compound	theory	VBO (CrI<sub>3</sub> − Si) [eV]	CBO (CrI<sub>3</sub> − Si) [eV]
R-3 CrI3(0001) on Fd-3m Si(111)	r2SCAN+rVV10 with HSE06 band edges	-0.643	-0.279